{"formula": "hexagonal LaBr3", "sg": "P63/m", "case": "(0001) surface, 15.6 Å film", "xc": "DFT (PBEsol)", "ionization potential [eV]": 6.5}
{"formula": "ordered RbMg₀.₅Zn₀.₅F₃", "sg": "P4/mmm", "case": "substitutional gallium impurity at the zinc site (GaZn), 1 in 4", "xc": "r2SCAN meta-GGA", "total spin moment per cell [μ_B]": 1, "max. atomic spin moment ms [μ_B]": 0.509}
{"formula": "Ca₂ZnNAs", "sg": "P2₁/m", "xc": "PET-MAD-S 1.6 (machine-learned potential)", "volume per atom [Å³/atom]": 19}
{"formula": "Sc₃AsS₂", "sg": "Immm", "case": "neutral arsenic interstitial (Asᵢ), 30-atom cell, from the pure elements", "xc": "rMS-RPBEl", "remark": "doubtful: it includes the strain energy of another functional's geometry", "defect formation enthalpy ΔHf [eV]": 4.0}